Simulation summary

SnSSe, sheet, on the lattice of WSSe by GGA-PBEsol => density of electronic states g(E) within roughly 0.2 eV on either side of the Fermi level 0.611 states/eV per atom
CaCuP [P63/mmc], +1.5% biaxial strain in the (0001) plane by GGA-PBE => density of electronic states g(E) within roughly 0.2 eV on either side of the Fermi level 0.048 states/eV per atom
Hf1 N2 Zr1 [P4/mmm] by GGA-PBEsol => density of electronic states g(E) within roughly 0.2 eV on either side of the Fermi level 0.300 states/eV per atom, ⟨vF⟩ 10.43 10⁵ m/s, arithmetic mean of the Voigt and Reuss shear moduli 167.3 GPa, isotropic Young's modulus in the Voigt–Reuss–Hill (VRH) scheme 417.8 GPa, stiffness matrix element C11 496.7 GPa, stiffness matrix element C12 234.8 GPa
Al2 C1 N1 Ti4 [P-3m1] by WC => density of electronic states g(E) within roughly 0.2 eV on either side of the Fermi level 0.449 states/eV per atom